{"compound": "Y2Ti3O9", "space_group": "Pnma", "system": "Pd on Y's site", "method": "r²SCAN, against HSE06's band edges", "donor depth below Ec [eV]": 2.29, "defect acceptor level above the valence band edge [eV]": 1.66, "deepest defect level measured from the nearest band edge [eV]": 1.66}
{"compound": "Ba3CoNb2O9", "space_group": "P-3m1", "system": "(11-21) surface", "method": "r2SCAN", "surface formation energy [J/m2]": 1.02}
{"compound": "Ti5Al11", "space_group": "P4mm", "system": "(114) surface", "method": "RPBE", "remark": "on the second side of (114), with the saddle 0.45 eV below the gas", "dissociative adsorption barrier of gas-phase N2 (RPBE) [eV]": 0.00}
{"compound": "Sc4N", "space_group": "C2/c", "method": "r2SCAN", "cell volume per atom [Å3/atom]": 19.8}
{"compound": "orthorhombic GeP4Rb2Zn3", "space_group": "C222", "method": "HSE06", "calculated bandgap energy [eV]": 0.81}
{"compound": "perovskite-type BDyRh3", "method": "r2SCAN", "remark": "4f moments left out; the magnetic order is undecided", "total magnetic moment per atom [μ_B/atom]": 0.11}
{"compound": "orthorhombic Cu4LaSi2", "space_group": "Cmmm", "method": "r2SCAN", "ρ [g/cc]": 6.88, "decomposition energy (negative if stable) [meV per atom]": 44, "cohesive energy [eV/atom]": 4.52, "density of states at the Fermi level [per eV per atom]": 0.29}
{"compound": "monoclinic GeS3", "space_group": "P2_1/m", "method": "r²SCAN+rVV10", "bulk modulus B0 [GPa]": 20}
{"compound": "kesterite-type Ag2GeSe4Zn", "system": "neutral V_Se", "method": "r2SCAN", "vacancy-induced change in total magnetic moment [μ_B]": 0.00}
{"compound": "SrMg5", "space_group": "P6/mmm", "method": "RPBE", "DFT (RPBE) adsorption energy for H* [eV]": -0.22}
{"compound": "hexagonal Ba3GaN3", "space_group": "P6_3/m", "method": "r²SCANh", "calculated min. direct gap [eV]": 1.25, "bandgap calculated with spin–orbit coupling (SOC) [eV]": 1.14, "ρ [g/cc]": 5.44, "decomposition energy (negative if stable) [meV per atom]": -2}
{"compound": "orthorhombic PdSiZr", "space_group": "Pnma", "system": "(001)-oriented surface", "method": "PBEsol", "work function [eV]": 4.27}
{"compound": "orthorhombic Co2MoTa3", "space_group": "Fmm2", "system": "dilute limit of Cu doping", "method": "r2SCAN", "solution energy of Cu [eV]": 0.44, "Cu dissolution enthalpy under solute-saturated conditions [eV]": 0.44, "Cu-induced volume change per dopant atom [Å³]": 1.8, "excess of the dissolution enthalpy at saturation over its element-referenced value [eV]": 0.00}
{"compound": "orthorhombic Na2PtSe2", "space_group": "Cmc2_1", "method": "the study of doping limits (r²SCAN, against HSE06's band edges)", "n-type doping limit below the CBM [eV]": 0.26}
{"compound": "trigonal Ga2SSe", "space_group": "P-3m1", "method": "vdW-DF3-opt2", "vacuum level offset ΔE_vac between the two sides of an isolated layer [eV]": 0.24}
{"compound": "cubic CdNi6Sb", "space_group": "Fm-3m", "method": "r2SCAN", "largest site-resolved magnetic moment [μ_B]": 0.26, "volume magnetization μ0M [T]": 0.15, "absolute value of the spin polarization at EF [%]": 47, "energy of the lowest non-ferromagnetic order relative to the ferromagnetic state [meV per magnetic atom]": 7}
{"compound": "K4V2O7", "space_group": "C2/m", "method": "r2SCAN", "cell volume per atom [Å3/atom]": 17.4}
{"compound": "orthorhombic AlEr2Rh2", "space_group": "Immm", "system": "(001)-oriented surface", "method": "r2SCAN", "remark": "on (001), C next to Er, H to Er and Rh", "r2SCAN E_act for CH4_ads dissociation [eV]": 1.04, "DFT-r2SCAN reaction barrier for CH4 dissociation starting from the free molecule and clean surface [eV]": 0.915, "dissociative chemisorption energy of CH4 with fragments on neighbouring sites at the r²SCAN level [eV]": 0.03, "ETS for CH4 dissociation in r2SCAN [eV]": 0.92}
{"compound": "tetragonal Cd4SSe2Te", "space_group": "I-42m", "method": "DD-r²SCANH with spin-orbit coupling", "DD-r2SCANH minimum direct gap minus fundamental gap [eV]": 0.00}
{"compound": "cubic HPtRh3", "space_group": "Pm-3m", "method": "r2SCAN", "calculated bandgap energy [eV]": 0.00}
{"compound": "calciotantite (CaO11Ta4)", "system": "Cr_Ta", "method": "r²SCAN, against HSE06's band edges", "donor depth below Ec [eV]": 3.56, "defect acceptor level above the valence band edge [eV]": 1.93, "deepest defect level measured from the nearest band edge [eV]": 2.52}
{"compound": "Ga8Te12Se3", "space_group": "C2/c", "method": "r²SCAN+rVV10", "ρ [g/cc]": 5.72, "decomposition energy (negative if stable) [meV per atom]": -8, "cohesive energy [eV/atom]": 3.13}
{"compound": "orthorhombic Ca2N3P", "space_group": "Cmce", "method": "DD-r²SCANH", "calculated bandgap energy [eV]": 4.62}
{"compound": "KNaTiO3", "space_group": "Cmcm", "method": "HSE06", "calculated min. direct gap [eV]": 5.48, "ρ [g/cc]": 3.01, "decomposition energy (negative if stable) [meV per atom]": -12}
{"compound": "triclinic Al8Ga3P12Y", "space_group": "P1", "method": "B3LYP", "total magnetic moment per atom [μ_B/atom]": 0.00}
{"compound": "cubic Lu2O7Sn2", "space_group": "Fd-3m", "method": "HSE06", "calculated min. direct gap [eV]": 4.40, "bandgap calculated with spin–orbit coupling (SOC) [eV]": 4.38}
{"compound": "Hf2NiAl8", "space_group": "P4/mmm", "method": "r2SCAN", "calculated bandgap energy [eV]": 0.00}
{"compound": "cubic antiperovskite Mg3NSb", "system": "neutral V_N", "method": "r²SCAN+rVV10", "vacancy-induced change in total magnetic moment [μ_B]": 0.00}
{"compound": "Na3AuSe2", "space_group": "R-3c", "method": "G0W0 from r²SCAN (with r²SCAN's spin-orbit coupling added)", "calculated direct bandgap Eg,dir (G0W0 with SOC) [eV]": 4.24, "calculated offset of the smallest direct gap above the band gap in G0W0 with SOC [eV]": 0.56}
{"compound": "hexagonal Fe3MnNb2", "space_group": "P6_3/mmc", "system": "(10-13)-oriented surface", "method": "r2SCAN", "surface formation energy [J/m2]": 2.61}
{"compound": "CuSnPSe", "space_group": "R3m", "method": "r²SCAN+rVV10", "G [GPa]": 31, "Young's modulus E [GPa]": 81}
{"compound": "Cu16Cd7FeSn8Te16S16", "space_group": "Fmm2", "system": "(001) surface", "method": "r²SCAN+rVV10", "surface formation energy [J/m2]": 0.64}